{"compound": "orthorhombic ordered TaSi0.5Ge0.5", "space_group": "Pmmm", "method": "PET-OMAD-S (machine-learned potential)", "shear modulus (Hill average) [GPa]": 61.27, "Young's modulus (Hill average) [GPa]": 164.7, "Poisson's ratio (Hill average)": 0.344, "longitudinal speed of sound in a polycrystal [km/s]": 4.622, "transverse speed of sound in a polycrystal [km/s]": 2.256, "elastic Debye temperature [K]": 299.7}
{"compound": "cubic ScCuZnAl", "space_group": "F-43m", "method": "r²SCAN+rVV10", "volume [Å³ per atom]": 15.1}
{"compound": "rhombohedral Ta2Fe3Ni", "space_group": "R-3m", "system": "magnetic moments in a 120° arrangement", "method": "SOGGA", "density of states within about 0.2 eV of the Fermi level [states/eV per atom]": 1.571, "largest spin moment on one atom [μB]": 0.671, "energy relative to the parallel start [meV per Fe atom]": 95.59}
{"compound": "SrPd5Ga2", "space_group": "Immm", "system": "-1.2% biaxial strain in the (100) plane", "method": "PBEsol", "density of states within about 0.2 eV of the Fermi level [states/eV per atom]": 0.294, "energy relative to the unstrained cell [meV/atom]": 3.112, "mean in-plane stress, positive in tension [GPa]": -2.381}
{"compound": "Zr4Pt7Ge6", "space_group": "Im-3m", "method": "PBEsol", "volume [Å³ per atom]": 16.6}
{"compound": "orthorhombic CuPtNi2Al2", "space_group": "Amm2", "method": "PBEsol", "lowest optical phonon at the zone centre (negative if imaginary) [cm⁻¹]": 117.8}
{"compound": "cubic VWFe4", "space_group": "F-43m", "method": "PBEsol", "energy of formation [eV per atom]": -0.08}
{"compound": "LiSb3O4Cl2", "space_group": "Amm2", "method": "PBEsol", "energy of formation [eV per atom]": -1.43}
{"compound": "tetragonal FeRhPd2", "space_group": "P4/mmm", "system": "cell parameters taken from FeRhNi2", "method": "v2-sregTM", "net moment [μB per atom]": 1.07}
{"compound": "La2In2Ge2O", "space_group": "I4/mmm", "method": "PBEsol+SOC", "density of states within about 0.2 eV of the Fermi level [states/eV per atom]": 0.535}
{"compound": "MoRh2Ga", "space_group": "I4/mmm", "method": "r2SCAN", "density [g/cm³]": 10.84, "mean distance to the nearest neighbour [Å]": 2.708, "lattice constant a [Å]": 3.880, "lattice constant c [Å]": 7.560, "mean distance from the Mo site to its 12 nearest neighbours [Å]": 2.720}
{"compound": "cubic Cs2PoI6", "space_group": "Fm-3m", "method": "r2SCAN", "remark": "without LO-TO splitting", "top optical phonon [cm⁻¹]": 137}
{"compound": "rhombohedral Ti7Mo6", "space_group": "R-3m", "system": "-0.75% isotropic strain within the (0001) plane", "method": "r2SCAN", "density of states within about 0.4 eV of the Fermi level [states/eV per atom]": 0.985, "energy relative to the unstrained cell [meV/atom]": 2.239, "mean in-plane stress, positive in tension [GPa]": -2.494}
{"compound": "tetragonal ZrPtGe2", "space_group": "P4/nmm", "method": "HSE06", "theoretical band gap [eV]": 0.00}
{"compound": "tetragonal Nb7Sn", "space_group": "I4/mmm", "system": "ε_biax = +2.4% in the (110) plane, all other strains zero", "method": "r2SCAN", "density of states within about 0.2 eV of the Fermi level [states/eV per atom]": 1.183, "energy relative to the unstrained cell [meV/atom]": 23.07, "mean in-plane stress, positive in tension [GPa]": 7.882}
{"compound": "B8 barium oxide", "system": "-2.4% isotropic strain within the (11-20) plane", "expt.": "unstrained BaO (rocksalt, Fm-3m): band gap = 4.0 eV", "method": "r2SCAN", "theoretical band gap [eV]": 2.86}